DFT results

## YPdGa2 [Cmcm]
r2SCAN+rVV10 results
shear modulus of elasticity: 58 GPa
E-modulus: 148 GPa

## Mn2Co3Si [P63/mmc]
r²SCAN results
shear modulus of elasticity: 85 GPa
E-modulus: 217 GPa

## Sr3CaMn2O8 [P4mm]
r²SCAN results
shear modulus of elasticity: 87 GPa
E-modulus: 216 GPa

## Sc6As5S [C2/m]
r²SCAN results
shear modulus of elasticity: 65 GPa
E-modulus: 159 GPa

## MgAl2Se4 [R-3m]
r²SCAN results
shear modulus of elasticity: 16 GPa
E-modulus: 40 GPa

## HfZr26P27 [Fm-3m]
r²SCAN results
shear modulus of elasticity: 83 GPa
E-modulus: 209 GPa

## Zr3Pd [Cmcm]
r²SCAN results
shear modulus of elasticity: 31 GPa
E-modulus: 85 GPa

## Ti3Cu2O [P4132]
GGA-PBEsol results
shear modulus of elasticity: 91 GPa
E-modulus: 233 GPa